At the GLLB-SC level, Ca2F3Cl (space group R3m) (at 2 GPa) shows a theoretical smallest direct gap of 10.63 eV.